HfTiSi (P31m), neutral missing Hf atom, 27 atoms/cell
functional: r2SCAN
density of states within about 0.4 eV of the Fermi level: 0.710 states/eV per atom

TaNbWAl9 (Fmm2), neutral antisite Ta on the Al sublattice (next to 8 Al, 1 Nb, 1 Ta and 2 W), 36 atoms/cell
functional: rev-vdW-DF2
density of states within about 0.4 eV of the Fermi level: 0.290 states/eV per atom